Simulation summary

Pt3CoLa2Ge4 (#21), point defect Pd_Pt (4-fold site), 1-in-9 replacement / GGA-PBEsol / lattice parameter a 6.067 Å / lattice parameter b 6.088 Å / c lattice constant 10.04 Å / average distance from the dopant site to its 4 nearest neighbors 2.474 Å / change in cell volume per atom -0.016 %
Pd3HfTe7Se (#156), point defect S_Te (site 2 of 7), 1-in-21 replacement / optB88-vdW (remark: doubtful: it includes the strain energy of another functional's geometry) / substitutional energy -0.20 eV
Hg3STe2 (Imm2), (100) surface, 8.9 Å film / HSE06 / theoretical smallest valence-to-conduction band gap at the same k-point 1.431 eV
AlIn3P2Sb2 (#38), neutral point defect P_Sb (next to 2 Al and 2 In), 32-atom simulation cell, with respect to the elemental phases / PET-OMat-S (machine-learned potential) / energy of formation -0.24 eV
CuFeI4 (C2), Ru substituting for Fe, 1 in 6 / r²SCAN (remark: doubtful: a missing or small moment may come from starting with too little spin, or none) / M_tot per cell 4 μ_B
V2ZnO6 (#5), point defect Cr_Zn, 1-in-4 replacement / GGA-PBEsol / M_tot per cell 4 μ_B / largest on-site spin moment 2.369 μ_B
AuCr2Se4 (#227) / PBEsol+DMFT / max. long-lived d moment (PM state) 3.113 μ_B / largest equal-time local magnetic moment of any d shell 3.359 μ_B
In4TeS3 (Pm), neutral S vacancy (site 2 of 3), 32-atom cell, from the pure elements / GGA-PBEsol / energy of formation 2.19 eV
InLa2SrN (#10), point defect Fe_In, 1-in-6 replacement / r²SCAN / DOS near EF (about ±0.4 eV) 0.399 states/eV per atom
Ga6P5Sb(010) slab (#8), 5.9 Å thick film / r2SCAN+rVV10 / electron affinity χ 4.86 eV
ZnCu6O8 (#139), point defect P_O, 1-in-16 replacement / GGA-PBEsol / DOS near EF (about ±0.4 eV) 0.409 states/eV per atom
Nb5Ta (#216) / HSE06 / DOS near EF (about ±0.4 eV) 0.772 states/eV per atom / arithmetic mean of the Voigt and Reuss shear moduli 52.72 GPa / isotropic Young's modulus in the Voigt–Reuss–Hill (VRH) scheme 144.9 GPa / max. Γ phonon freq. (computed cell) 345.5 cm^-1 / alloy formation energy referenced to the Fd-3m phases of niobium and tantalum -25.93 meV/atom / Voigt-Reuss-Hill Poisson ratio ν_VRH 0.374